DFT results

compound, system, method, remark, core-level C 1s binding-energy shift (relative to C bonded to 3 H and Hf in gaseous HfCp2Me2) [eV], initial-state part of the C 1s shift (relative to C bonded to 3 H and Hf in gaseous HfCp2Me2) [eV], final-state (screening) part of the C 1s shift (relative to C bonded to 3 H and Hf in gaseous HfCp2Me2) [eV]
"dehydrated amorphous SiO₂ with strained, exposed Si sites and 1.4 free OH/nm²", "C atom (bonded to 3 H and Hf) of intact adsorbed HfCp2Me2, coverage 0.69 per nm²", r2SCAN ΔSCF on r2SCAN+rVV10 geometries, "not checked against measurements; one small patch, and a learned potential made the glass; the surface is metastable, as it has a lower form; partly dissociated, with a bond stretched by over 18%; at best metastable, as a reacted form is lower", 1.57, 2.13, -0.56